Simulation summary

compound	system	theory	remark	¹⁷O NMR quadrupolar coupling parameter C_Q [MHz]	electric field gradient asymmetry parameter
amorphous InGaZnO4 quenched at 3 K/ps	O atom (bonded to 1 In, 1 Ga and 2 Zn; 2.64 Å from the defect) at an O vacancy holding one H (charge -1; as H on metal; the missing O was bonded to 2 Ga and 2 Zn; nearest metals Zn at 1.3 Å, Zn at 1.6 Å, Ga at 2.3 Å, In at 2.8 Å and Ga at 3.2 Å)	r2SCAN	such values missed their lab check; a learned potential made the glass; it may ionize in a larger cell; metals trap two of the electrons, and in HSE06 such forms are almost never as stable as charge +1	-2.98	0.24